Within r2SCAN and r2SCAN+rVV10, Au3NbTe4 in P-43m (remark: signs depend on the cell's orientation) is found to have an electrons' part of the Pockels coefficient (r41) of -0.55 pm/V.

Within r2SCAN+U, LiMn(SO4)(OH) (lithium manganese hydroxysulfate) in P2_1/c (remark: without LO-TO splitting) is found to have a highest zone-center phonon frequency of 3589 cm-1.

Free carriers (electrons) in Mg2HgSe3 in Cc was studied in HSE06 with spin–orbit coupling, where its Seebeck coefficient at 900 K (doping 1e+18 per cm³) equals -422 μV/K, its Seebeck coefficient at 900 K (doping 1e+19 per cm³) equals -231 μV/K and its Seebeck coefficient at 900 K (doping 1e+20 per cm³) equals -84 μV/K.

LaY15O24 in C2 was studied in r2SCAN, where its refractive indices for light polarised (at θ = 57° from z and φ = 0° from x) equals 1.941, its refractive indices for light polarised (at θ = 33° from z and φ = 180° from x) equals 1.943 and its refractive indices for light polarised (along b) equals 1.943.

Within r2SCAN with spin–orbit coupling, free carriers (electrons) in Ba3WO6 (tribarium tungstate) in R-3 is found to have a Seebeck coefficient at 600 K (doping 1e+18 per cm³) of -687 μV/K, a Seebeck coefficient at 600 K (doping 1e+19 per cm³) of -489 μV/K, a Seebeck coefficient at 600 K (doping 1e+20 per cm³) of -292 μV/K and a Seebeck coefficient at 600 K (doping 1e+21 per cm³) of -107 μV/K.

Within r2SCAN+rVV10, Ba4SnSb4 in P4_2/nmc is found to have a mean phonon frequency of 87 cm-1, a Debye temperature of the mean phonon frequency of 166 K, a widest phonon gap of 28 cm-1, a zero point energy of 16.1 meV/atom and an isochoric specific heat at 298 K of 0.191 J/(g K).

ZnInAsSe in R3m was studied in r2SCAN+rVV10, where its mean on site force constant (Zn) equals 82 N/m, its mean on site force constant (In) equals 154 N/m, its mean on site force constant (As) equals 176 N/m and its mean on site force constant (Se) equals 110 N/m.

MgAlCrO4 in Imma was studied in r2SCAN+U, where its percent change of axes for 1 percent of volume (a) equals 0.36, its percent change of axes for 1 percent of volume (b) equals 0.37 and its percent change of axes for 1 percent of volume (c) equals 0.27.

Within HSE06 with spin–orbit coupling, holes in K2NiF4-type Rb2MgF4 (remark: The holes are so heavy that they may hop rather than move in bands, which the calculation assumes) is found to have a Seebeck coefficient at 600 K (doping 1e+18 per cm³) of 920 μV/K, a Seebeck coefficient at 600 K (doping 1e+19 per cm³) of 722 μV/K, a Seebeck coefficient at 600 K (doping 1e+20 per cm³) of 524 μV/K and a Seebeck coefficient at 600 K (doping 1e+21 per cm³) of 326 μV/K.

Within r2SCAN, Cs3GdSb2O6 in P-3m1 (600 K) is found to have a lattice thermal conductivity within one 100 nm grain (a) of 1.2 W/(m K), a lattice thermal conductivity within one 100 nm grain (b) of 1.2 W/(m K) and a lattice thermal conductivity within one 100 nm grain (c) of 0.50 W/(m K).

Within HSE06 with spin–orbit coupling, In2SiTe6 in C2/c is found to have a undoped Seebeck coefficient (600 K) of -540 μV/K and a undoped Seebeck coefficient (900 K) of -364 μV/K.

Holes in elpasolite Cs2NaYBr6 in Fm-3m was studied in HSE06 with spin–orbit coupling, where its Seebeck coefficient at 300 K (doping 1e+18 per cm³) equals 645 μV/K, its Seebeck coefficient at 300 K (doping 1e+19 per cm³) equals 448 μV/K, its Seebeck coefficient at 300 K (doping 1e+20 per cm³) equals 259 μV/K and its Seebeck coefficient at 300 K (doping 1e+21 per cm³) equals 108 μV/K.

AgCuIn2S4 in I-4 was studied in r2SCAN with spin–orbit coupling (remark: The undoped crystal's own electrons and holes change the coefficient by 10 μV/K or more up to 10¹⁹ per cm³ at 600 K and up to 10¹⁹ at 900 K, and the second set's often at heavier doping and lower temperature too. Those values, of which some even have their sign reversed, hang on the gap, and on giving electrons and holes the same relaxation time. r2SCAN usually makes a gap too narrow. HSE06 gives these bands a gap of 1.26 eV), where its undoped Seebeck coefficient (a, 300 K) equals -612 μV/K, its undoped Seebeck coefficient (a, 600 K) equals -292 μV/K, its undoped Seebeck coefficient (a, 900 K) equals -194 μV/K, its undoped Seebeck coefficient (c, 300 K) equals -560 μV/K, its undoped Seebeck coefficient (c, 600 K) equals -281 μV/K and its undoped Seebeck coefficient (c, 900 K) equals -187 μV/K.

The B 1s core level of MgNi3B2 in P6_422 (reference: ZrB2, in space group 191) was studied in r2SCAN, where its binding energy from the Fermi level equals 187.77 eV, its binding energy shift equals -0.13 eV, its initial state part of the shift equals 0.20 eV and its screening part of the shift equals -0.32 eV.

Ra3In2O5Cl2 in I4/mmm (at 300 K) was studied in r2SCAN, where its lattice thermal conductivity within one 100 nm grain (a) equals 2.3 W/(m K), its lattice thermal conductivity within one 100 nm grain (b) equals 2.3 W/(m K) and its lattice thermal conductivity within one 100 nm grain (c) equals 0.56 W/(m K).

Mn2ZrGe4O12 in P4/nbm was studied in r2SCAN+U, where its mean on site force constant (Mn) equals 144 N/m, its mean on site force constant (Zr) equals 331 N/m, its mean on site force constant (Ge) equals 559 N/m and its mean on site force constant (O) equals 266 N/m.

BaCaFeF7 in P2/c was studied in r2SCAN+U, where its rms displacement along one axis at 298 K (Ba) equals 0.105 Å, its rms displacement along one axis at 298 K (Ca) equals 0.089 Å, its rms displacement along one axis at 298 K (Fe) equals 0.086 Å and its rms displacement along one axis at 298 K (F) equals 0.126 Å.

Holes in AgInS2 (silver indium disulfide) in R-3m was studied in HSE06 with spin–orbit coupling, where its highest power factor over relaxation time (300 K) equals 63 ×10¹⁰ W/(m K² s), its highest power factor over relaxation time (600 K) equals 140 ×10¹⁰ W/(m K² s) and its highest power factor over relaxation time (900 K) equals 220 ×10¹⁰ W/(m K² s).

Within r2SCAN, Ir3Ge7 in Im-3m is found to have a nearest neighbours (Ge–Ge) of 2.49 Å and a nearest neighbours (Ir–Ge) of 2.55 Å.

Within r2SCAN, Ba7In3O2 in Cmmm is found to have a percent change of axes for 1 percent of volume (a) of 0.30, a percent change of axes for 1 percent of volume (b) of 0.37 and a percent change of axes for 1 percent of volume (c) of 0.32.

Within HSE06 with spin–orbit coupling, holes in Y4AgBiS8 in R3m is found to have a Seebeck coefficient at 600 K (doping 1e+18 per cm³) of 642 μV/K, a Seebeck coefficient at 600 K (doping 1e+19 per cm³) of 444 μV/K, a Seebeck coefficient at 600 K (doping 1e+20 per cm³) of 247 μV/K and a Seebeck coefficient at 600 K (doping 1e+21 per cm³) of 71 μV/K.

Within r2SCAN, Ta3W in Immm is found to have a resistivity rise at 300 K of 0.36 % per K, a resistivity at 77 K of 2.0 μΩ cm, a resistivity of 8nm wire along best of three axes at 300 K of 15 μΩ cm, a current weighted mean free path at 300 K of 6.5 nm, a Drude lifetime at 300 K of 8.7 fs and an electronic thermal conductivity by Wiedemann Franz at 300 K of 61 W/(m K).

Within r2SCAN+U, MgFeSiO4 in Pnma (remark: without LO-TO splitting) is found to have a highest zone-center phonon frequency of 982 cm-1.

CaBe2Ge2-type YIr2Si2 was studied in r2SCAN, where its percent change of axes for 1 percent of volume (a) equals 0.34 and its percent change of axes for 1 percent of volume (c) equals 0.32.